[r²SCAN] monoclinic Ba2Ni5Ge4 (space group C2/m): imaginary dielectric function ε2 (interband only) at 3 eV = 8.8, imaginary dielectric function ε2 (interband only) at 5 eV = 7.2